When a two-atom system of uncharged H and Mg in free space (lowest-energy spin-unrestricted solution found) is calculated with scalar-relativistic r²SCAN, the net number of unpaired spins (1.2 Å apart) is 1, the net number of unpaired spins (1.3 Å apart) is 1 and the net number of unpaired spins (1.4 Å apart) is 1.
We ran rev-vdW-DF2//r²SCAN+rVV10 on the etch step (*C)3SiH + F2(g) → (*C)2SiHF + *CF (F2 breaking the Si-C back bond) on H-terminated 4H-SiC(0001) (one H per surface Si atom) (0.98 nm² surface cell) (remark: not checked against measurements; a ligand bridges two atoms, which the equation doesn't show; on the hexagonally stacked one of this polytype's two terraces) and found that its reaction energy (from the separated reactants to the product) is -1.88 eV.